orthorhombic Ru6SbTa5 in Immm, No. 71 by r2SCAN → permittivity at 633 nm (ε1) 16, permittivity at 633 nm (ε2) 28
orthorhombic IrLa4S3 in Cmmm, No. 65 by r2SCAN+rVV10 → permittivity at 633 nm (ε1) 2.6, permittivity at 633 nm (ε2) 4.5
La2Pd3Sn2 in C2/m by r2SCAN → permittivity at 633 nm (ε1) -1.7, permittivity at 633 nm (ε2) 18
monoclinic Pt3RhSn4 in P2/m, No. 10 by r2SCAN → permittivity at 633 nm (ε1) -7.2, permittivity at 633 nm (ε2) 9.8
tetragonal AlSrZn3 in I4mm, No. 107 by r2SCAN → permittivity at 633 nm (ε1) -6.6, permittivity at 633 nm (ε2) 20
cubic NiRhSnZn in F-43m, No. 216 by r2SCAN → permittivity at 633 nm (ε1) -1.5, permittivity at 633 nm (ε2) 11
tetragonal Al4Ru5Sn in P4/mmm, No. 123 by r2SCAN → permittivity at 633 nm (ε1) 2.0, permittivity at 633 nm (ε2) 5.6
tetragonal MgSc in P4/nmm, No. 129 by r2SCAN → permittivity at 633 nm (ε1) -5.4, permittivity at 633 nm (ε2) 20
trigonal I2PZr2 in P-3m1, No. 164 by r2SCAN+rVV10 → permittivity at 633 nm (ε1) 5.4, permittivity at 633 nm (ε2) 4.1
monoclinic niobium(IV) telluride by r2SCAN+rVV10 → permittivity at 633 nm (ε1) 5.3, permittivity at 633 nm (ε2) 13
Y4MgRh2Cu in P4/mmm by r2SCAN → permittivity at 633 nm (ε1) 0.14, permittivity at 633 nm (ε2) 8.0
hexagonal InSe6Ta3 in P63/mcm, No. 193 by r2SCAN+rVV10 → permittivity at 633 nm (ε1) 11, permittivity at 633 nm (ε2) 3.4
cubic AuInLaSr in F-43m, No. 216 by r2SCAN → permittivity at 633 nm (ε1) -5.8, permittivity at 633 nm (ε2) 19
Ti3TaNi12 in P4/mmm by r2SCAN → permittivity at 633 nm (ε1) 4.5, permittivity at 633 nm (ε2) 59
tetragonal Pd4SiSr4 in P42/n, No. 86 by r2SCAN → permittivity at 633 nm (ε1) -4.4, permittivity at 633 nm (ε2) 11
NaCl-type dysprosium monoantimonide by r2SCAN+rVV10 → permittivity at 633 nm (ε1) 8.0, permittivity at 633 nm (ε2) 12
tetragonal FeNi2Zn in I4/mmm, No. 139 by r2SCAN → permittivity at 633 nm (ε1) -2.5, permittivity at 633 nm (ε2) 30
hexagonal PtSbSr in P-6m2, No. 187 by r2SCAN+rVV10 → permittivity at 633 nm (ε1) -2.4, permittivity at 633 nm (ε2) 6.4
tetragonal Hf6MoPt in I4/mmm, No. 139 by r2SCAN → permittivity at 633 nm (ε1) 2.1, permittivity at 633 nm (ε2) 18
cubic NaO8Pd6Y in Pm-3, No. 200 by r2SCAN → permittivity at 633 nm (ε1) 0.57, permittivity at 633 nm (ε2) 13
tetragonal Ir5Ta4 in I4/mmm, No. 139 by r2SCAN → permittivity at 633 nm (ε1) 20, permittivity at 633 nm (ε2) 27
cubic Fe4GaY in F-43m, No. 216 by r2SCAN → permittivity at 633 nm (ε1) 3.6, permittivity at 633 nm (ε2) 21
rhombohedral strontium digermanide in R-3m, No. 166 by r2SCAN → permittivity at 633 nm (ε1) 19, permittivity at 633 nm (ε2) 12
orthorhombic NiSn2Sr in Pnma, No. 62 by r2SCAN → permittivity at 633 nm (ε1) 1.3, permittivity at 633 nm (ε2) 12
orthorhombic Ga3Rh2Y in Cmcm, No. 63 by r2SCAN → permittivity at 633 nm (ε1) -7.7, permittivity at 633 nm (ε2) 17
orthorhombic Cu2Ge3La3 in Cmcm, No. 63 by r2SCAN → permittivity at 633 nm (ε1) 4.0, permittivity at 633 nm (ε2) 18
La2Rh3AuGe4 in P-4m2 by r2SCAN → permittivity at 633 nm (ε1) -2.4, permittivity at 633 nm (ε2) 11
SrLaPt2In4 in Amm2 by r2SCAN → permittivity at 633 nm (ε1) 2.0, permittivity at 633 nm (ε2) 18
orthorhombic AlC2Hf4 in Cmcm, No. 63 by r2SCAN → permittivity at 633 nm (ε1) 4.0, permittivity at 633 nm (ε2) 14
hexagonal CdGeYb in P-62m, No. 189 by r2SCAN → permittivity at 633 nm (ε1) 13, permittivity at 633 nm (ε2) 32
tetragonal divanadium hydride in I41/amd, No. 141 by r2SCAN → permittivity at 633 nm (ε1) 3.7, permittivity at 633 nm (ε2) 24
hexagonal AgGaSc in P63/mmc, No. 194 by r2SCAN → permittivity at 633 nm (ε1) -5.7, permittivity at 633 nm (ε2) 14